Computed values

DFT (r2SCAN) run on W3Mo2 (Fmmm) finished: density of states within about 0.2 eV of the Fermi energy = 0.468 states/eV per atom
DFT-PBEsol run on Fe5Co2Pt2Ni (P4mm) finished: density of states within about 0.2 eV of the Fermi energy = 0.839 states/eV per atom, spin polarisation near the Fermi level = -57.67 %, highest spin moment of any atom = 2.864 μ_B
hybrid DFT (HSE06) run on CaAu5Si2 (Immm), +1% uniaxial strain along [010], other dimensions held finished: density of states within about 0.2 eV of the Fermi energy = 0.260 states/eV per atom
DFT-PBEsol run on Lu4AsSb2Bi (P2/m) finished: density of states within about 0.2 eV of the Fermi energy = 0.147 states/eV per atom
DFT-PBEsol run on Zr6NO (R-3) finished: density of states within about 0.2 eV of the Fermi energy = 0.658 states/eV per atom, Hill shear modulus = 65.83 GPa, polycrystalline Young's modulus (Hill) = 171.0 GPa, single-crystal elastic constant C11 = 225.3 GPa, single-crystal elastic constant C12 = 103.3 GPa, single-crystal elastic constant C13 = 98.15 GPa
hybrid DFT (HSE06) run on Co3PtNi2 (P2/m) finished: density of states within about 0.2 eV of the Fermi energy = 0.290 states/eV per atom, spin polarisation near the Fermi level = -28.28 %, highest spin moment of any atom = 2.235 μ_B
DFT (LDA) run on RuCu2 (P-3m1), on the lattice of NiCu2 finished: density of states within about 0.2 eV of the Fermi energy = 0.745 states/eV per atom, Fermi velocity averaged over the Fermi surface = 4.839 10⁵ m/s
optPBE-vdW run on MnGaAl3 (Imma), +1.5% biaxial strain in the (001) plane finished: density of states within about 0.2 eV of the Fermi energy = 0.418 states/eV per atom, spin polarisation near the Fermi level = -0.35 %, highest spin moment of any atom = 0.671 μ_B
DFT (LDA) run on InBN2 (P-6m2), on the lattice of GaBN2 finished: density of states within about 0.2 eV of the Fermi energy = 0.211 states/eV per atom, Fermi velocity averaged over the Fermi surface = 4.174 10⁵ m/s
HISS run on Sc5MnPd4 (P4/mmm) finished: density of states within about 0.2 eV of the Fermi energy = 0.485 states/eV per atom, spin polarisation near the Fermi level = 4.31 %, highest spin moment of any atom = 4.455 μ_B
PBEsol+U run on UPTe (P4/nmm) finished: density of states within about 0.2 eV of the Fermi energy = 0.330 states/eV per atom, spin polarisation near the Fermi level = 19.19 %, highest spin moment of any atom = 2.096 μ_B; vs experimental value: UPTe (UGeTe type, I4/mmm): ordered moment 1.4 μB (for U)
DFT-PBEsol run on BaSrRh2O6 (P3m1), +3.6% biaxial strain in the (0001) plane finished: density of states within about 0.2 eV of the Fermi energy = 0.597 states/eV per atom, strain energy = 14.81 meV per atom, avg. in-plane stress (+ = tension) = 4.563 GPa
DFT (LDA) run on Sc2SbS (R-3m), on the lattice of Sc2BiS finished: density of states within about 0.2 eV of the Fermi energy = 0.508 states/eV per atom, Fermi velocity averaged over the Fermi surface = 4.477 10⁵ m/s
DFT (LDA) run on SnTe2 (I4/mcm) finished: density of states within about 0.2 eV of the Fermi energy = 0.224 states/eV per atom, Hill shear modulus = 14.66 GPa, polycrystalline Young's modulus (Hill) = 39.97 GPa, single-crystal elastic constant C11 = 69.72 GPa, single-crystal elastic constant C12 = 59.92 GPa, single-crystal elastic constant C13 = 35.36 GPa
DFT-PBEsol run on Pd2InTe (P-6m2) finished: density of states within about 0.2 eV of the Fermi energy = 0.510 states/eV per atom, Fermi velocity averaged over the Fermi surface = 5.341 10⁵ m/s
WC run on Cu7Sb (Fm-3m) finished: density of states within about 0.2 eV of the Fermi energy = 0.347 states/eV per atom
MVS run on SrNbPO2 (P4/mmm) finished: density of states within about 0.2 eV of the Fermi energy = 0.062 states/eV per atom
WC run on V5RuGe2 (P-4m2), -2.4% uniaxial strain along [100] finished: density of states within about 0.2 eV of the Fermi energy = 0.559 states/eV per atom
TASK run on Zr3O (P6322), -0.5% biaxial strain in the (0001) plane finished: density of states within about 0.2 eV of the Fermi energy = 0.541 states/eV per atom
hybrid DFT (HSE06) run on As2Ga2S3Te3 (R3m), +1% biaxial strain in the (0001) plane (remark: doubtful: the average over energy may be far from the value at the Fermi level itself, and can even change the other way) finished: density of states within about 0.2 eV of the Fermi energy = 0.057 states/eV per atom
DFT-PBEsol run on Ca2Au2Cu3 (C2/m), -1.2% uniaxial strain along [001] finished: density of states within about 0.2 eV of the Fermi energy = 0.320 states/eV per atom, strain energy = 0.620 meV per atom, uniaxial stress (tension positive) = -0.833 GPa
WC run on CaZn (Cmcm) finished: density of states within about 0.2 eV of the Fermi energy = 0.815 states/eV per atom
DFT-PBEsol run on φ-AgIn2 (I4/mcm), +1.5% uniaxial strain along [110] finished: density of states within about 0.2 eV of the Fermi energy = 0.393 states/eV per atom
r2SCAN+rVV10 run on HfSi (Cmmm) finished: density of states within about 0.2 eV of the Fermi energy = 0.424 states/eV per atom, Fermi velocity averaged over the Fermi surface = 5.426 10⁵ m/s
AM05 run on Sr2PdAl (R3m) finished: density of states within about 0.2 eV of the Fermi energy = 0.816 states/eV per atom, Fermi velocity averaged over the Fermi surface = 4.113 10⁵ m/s
DFT (LDA) run on Ge6SiC (P3m1) finished: density of states within about 0.2 eV of the Fermi energy = 0.063 states/eV per atom
DFT (r2SCAN) run on NbVB6 (Cm), on the lattice of MnVB6 finished: density of states within about 0.2 eV of the Fermi energy = 0.139 states/eV per atom
WC run on CrPt5 (P4/mmm), -1% biaxial strain in the (001) plane finished: density of states within about 0.2 eV of the Fermi energy = 1.181 states/eV per atom, spin polarisation near the Fermi level = 3.09 %, highest spin moment of any atom = 0.340 μ_B
DFT (LDA) run on La3Al4Ge2 (C2/m) finished: density of states within about 0.2 eV of the Fermi energy = 0.349 states/eV per atom
DFT (LDA) run on Y3AgPd2Si2Ge (Amm2), +3% uniaxial strain along [100] finished: density of states within about 0.2 eV of the Fermi energy = 0.585 states/eV per atom
DFT (r2SCAN) run on Ga2PAs (P4/mmm) finished: density of states within about 0.2 eV of the Fermi energy = 0.470 states/eV per atom, Fermi velocity averaged over the Fermi surface = 7.553 10⁵ m/s
rMS-RPBEl run on SrMg2Au2In2 (R-3m) finished: density of states within about 0.2 eV of the Fermi energy = 0.407 states/eV per atom